Formula & Case & Theory & Remark & Optical (vertical) defect level for charge -1 → 0, referenced to the valence band edge of InAs [eV] & Reorganisation energy released in charge state 0 after vertical charge transition from -1 [eV] & Configuration coordinate displacement ΔQ for the 0/-1 transition [amu^½ Å] \\
\hline
DB_In (back bonds to 2 As + 1 O) near the HfO$_{2}$/InAs interface on the In-terminated (001) face of InAs & d = 0.2 Å into InAs, measured from interface 1 (HfO$_{2}$ on the upper, cation-terminated (001) face of InAs) & hybrid DFT (HSE06) & one site in one model; one charge is only metastable; this method failed its lab check on Si and SiC; includes rebonding & 0.44 & 0.55 & 6.5 \\